Computed values

Formula  Symmetry  Theory  Remark  Result
YbHfO3  Pnma  the free ion's multiplets  -  free f ion's effective moment at 300 K 0.00 μB
EuBe<sub>3</sub>Al<sub>2</sub>O<sub>7</sub>  P1  DFT-r2SCAN  -  net magnetic moment 0.54 μB per atom
NbIrSi  F-43m  DFT-r2SCAN  -  density 10.03 g/cm³; energy above competing phases 91 meV/atom; cohesive energy 6.92 eV/atom
rubidium tetrafluorobromate  I4/mcm  r2SCAN+rVV10  -  density 3.53 g/cm³; energy above competing phases -61 meV/atom; cohesive energy 2.75 eV/atom
ScCuGe  P6<sub>3</sub>mc  DFT-r2SCAN  -  shear modulus 76 GPa; Young's modulus 186 GPa
NiMnCr<sub>2</sub>O<sub>6</sub>  R3  DFT-r2SCAN  the magnetic order is undecided  largest atomic moment 2.65 μB; magnetisation 0.00 T; lead of parallel spins over the best other order -55 meV per magnetic atom
Y2Co9Ni6Cu2  P63/mmc  DFT-r2SCAN  -  volume 12.5 Å³ per atom
FeCrO<sub>4</sub>(OH)  C2/c  r2SCAN+U  -  density 3.16 g/cm³; energy above competing phases 8 meV/atom
La2Pd9Zn2Al6  R-3m  DFT-PBE  -  volume 17.2 Å³ per atom
BaMnO<sub>2</sub>  P3<sub>1</sub>21  DFT-HSE06  -  calculated band gap 2.31 eV
rubidium tetrachlorocadmate  I4/mmm  r2SCAN+rVV10  -  volume 30.8 Å³ per atom
K<sub>6</sub>Ir<sub>2</sub>O<sub>7</sub>  C2/m  DFT-r2SCAN  -  largest atomic moment 1.03 μB; magnetisation 0.00 T; lead of parallel spins over the best other order -106.6 meV per magnetic atom